Computed values

Crystal & Symmetry & System & Method & Substitutional energy [eV] \\
\hline
Al$_{8}$P$_{7}$As & Amm2, #38 & $\mathrm{Pb_{Al}}$ (site 6 of 6), site fraction 1/16 & DFT (PBEsol) & 2.29 \\